DFT results

## C2H5 adsorbed on the Rh (211) facet
optB88-vdW//rev-vdW-DF2 results
remark: the same calculation in rev-vdW-DF2 missed its lab check
formation energy (against CH4(g) and H2(g)): 0.60 eV

## NH2 adsorbed on the Ru(0001) surface with 1.9 preadsorbed acetylacetonate ligands per nm², 1.59 nm² cell, acac: acetylacetonate
RPBE//rev-vdW-DF2 results
remark: the same calculation in rev-vdW-DF2 missed its lab check on clean surfaces
formation energy (against NH3(g) and H2(g)): 0.15 eV

## adsorbed atomic Mo on the Mo(211) surface (bcc phase), larger 165-site slab cell, bulk-terminated surface
PBEsol results
remark: not checked against measurements
formation energy (against the bulk): 0.91 eV

## O-site N dopant in a-InGaZnO4, at an O site originally bonded to Ga at 1.92 Å, Zn at 2.00 Å, Ga at 2.11 Å, In at 2.25 Å, Fermi level at the conduction band minimum, against ½N2 and ½O2
HISS results
remark: a learned potential made the glass; not checked against measurements, and a related check on crystals missed; a single hole may be bound too weakly; one site in one model
formation energy (charge 0): 4.94 eV

## SiN(C(CH3)(NCH3))(CH3) adsorbed on Ru/Si-terminated CsCl-type RuSi(110)
optB88-vdW//rev-vdW-DF2 results
remark: the same calculation in rev-vdW-DF2 missed its lab check
formation energy (against CH4(g), NH3(g), SiH4(g) and H2(g)): 2.87 eV

## Co(CH3CH(CH2)NC(CH3)NCH(CH3)CH3)(iPr-amd) adsorbed on Co(0001), iPr-amd: N,N'-diisopropylacetamidinate
rev-vdW-DF2 results
remark: this method missed its lab check
formation energy (against Co(s), CH4(g), NH3(g) and H2(g)): 12.23 eV

## MoO2NBr adsorbed on Mo/N-terminated β-Mo2N(001)
optB88-vdW//rev-vdW-DF2 results
remark: the same calculation in rev-vdW-DF2 missed its lab check
formation energy (against Mo(s), HBr(g), NH3(g), H2O(g) and H2(g)): -4.32 eV

## atomic O adsorbed on Al-terminated θ-CuAl2(001)
RPBE//rev-vdW-DF2 results
remark: the same calculation in rev-vdW-DF2 missed its lab check
formation energy (against H2O(g) and H2(g)): -1.74 eV

## CHNH2 bound to the silicon-terminated (10-11) face of hexagonal-phase MoSi2
r2SCAN+rVV10//rev-vdW-DF2 results
remark: the same calculation in rev-vdW-DF2 missed its lab check
formation energy (against CH4(g), NH3(g) and H2(g)): 0.91 eV

## F on O's site in amorphous In-Ga oxide (In:Ga = 2:1), at an O site originally bonded to In at 2.16 Å, In at 2.17 Å, In at 2.25 Å, In at 2.30 Å, Fermi level at the conduction band minimum, against ½F2 and ½O2
DD-PBE0 results
remark: a learned potential made the glass; not checked against measurements; one site in one model; may include the glass's own relaxation; includes a lasting rearrangement of the glass
formation energy (charge -1): 1.12 eV

## N-for-O substitution in amorphous In-Ga oxide with 1 In to every 2 Ga, where the host O had bonds of 1.78 Å to Ga and 2.05 and 2.12 Å to In, Fermi level at the bottom of the conduction band, with respect to 1/2 N2 and 1/2 O2
DD-PBE0 results
remark: a learned potential made the glass; not checked against measurements, and a related check on crystals missed; a single hole may be bound too weakly; one site in one model
formation energy (charge 0): 4.68 eV

## O-site N dopant in a-Ga2O3, in place of an O atom that had three Ga neighbors at 1.90, 1.90 and 1.98 Å, Fermi level at the bottom of the conduction band, with 1/2 N2 and 1/2 O2 as references
DD-PBE0 results
remark: a learned potential made the glass; not checked against measurements, and a related check on crystals missed; one site in one model
formation energy (charge +1): 7.43 eV
formation energy (charge -1): 2.50 eV

## cyclo[C(CH2CH3)(O)CHCHCHCH] adsorbed on Ir(111)
rev-vdW-DF2 results
remark: this method missed its lab check
formation energy (against CH4(g), H2O(g) and H2(g)): 5.52 eV

## CH2CHCH on the Si-terminated (111) surface of CoSi2
RPBE//rev-vdW-DF2 results
remark: the same calculation in rev-vdW-DF2 missed its lab check
formation energy (against CH4(g) and H2(g)): 3.79 eV

## interstitial H near the interface of Si3N4 on the polar faces of Al0.25Ga0.75N, 5.4 Å into the amorphous Si3N4 from interface 2, the N face, (000-1), of Al0.25Ga0.75N against Si3N4, bonded to 1 N at charge +1, bonded to 1 Si at charge -1, Fermi level at the VBM of Al0.25Ga0.75N, against H2 molecules
HSE06 results
remark: one site in one model; not converged with the cell's size; not checked against measurements
formation energy (charge -1): 3.43 eV

## CN adsorbed on Cu(111)
RPBE//rev-vdW-DF2 results
remark: the same calculation in rev-vdW-DF2 missed its lab check
formation energy (against CH4(g), NH3(g) and H2(g)): 3.12 eV